A (100)-oriented surface of tetragonal SrIr2As2 (I4/mmm) (slab thickness = 8.1 Å) was studied in HSE06 (remark: doubtful: it includes the strain energy of another functional's geometry), where its surface formation energy equals 0.9 J/m2.
The (100) surface of Mn4FeNi5 (C2/m) (11.5 Å film) was studied in HSE06 (remark: doubtful: it includes the strain energy of another functional's geometry), where its surface formation energy equals 1.9 J/m2.
Within r2SCAN+SOC, a (100)-oriented surface of monoclinic La2Rh2In3 (C2/m) (slab thickness = 4.7 Å) (remark: doubtful: it includes the strain energy of another functional's geometry) is found to have a surface formation energy of 0.8 J/m2.
A (11-20)-oriented surface of rhombohedral ZrTiC2 (R-3m) (slab thickness = 9.5 Å) was studied in LDA (remark: doubtful: it includes the strain energy of another functional's geometry), where its surface formation energy equals 3.7 J/m2.
Within MACE-MPA-0 (machine-learned potential), a (110)-oriented surface of tetragonal Fe2Al (I4_1/amd) (slab thickness = 7.6 Å) is found to have a surface formation energy of 2.2 J/m2.
Within PBEsol, a (11-20)-oriented surface of rhombohedral SnSi3C (R3m) (slab thickness = 7.4 Å) (remark: doubtful: the cell isn't fully relaxed) is found to have a surface formation energy of 0.9 J/m2.
The (010) surface of La3Co2Ni4 (C2/m) (5.9 Å film) was studied in PBEsol (remark: doubtful: the cell isn't fully relaxed), where its surface formation energy equals 1.6 J/m2.
A (001)-oriented surface of orthorhombic ZrMoSi (Pnma) (slab thickness = 4.1 Å) was studied in MACE-MPA-0 (machine-learned potential), where its surface formation energy equals 2.4 J/m2.